First-principles data

At the r2SCAN+U level, inverse spinel CoGa2O4 (space group Imma, orthorhombic) (at 600 K) shows a 50% thermal conductivity accumulation frequency of 75 cm^-1 and a 90% thermal conductivity accumulation frequency of 199 cm^-1.
At the r²SCAN level, the vanadium nitride V8N (space group P42/mnm, tetragonal) (at 600 K) shows a 50% thermal conductivity accumulation frequency of 141 cm^-1 and a 90% thermal conductivity accumulation frequency of 226 cm^-1.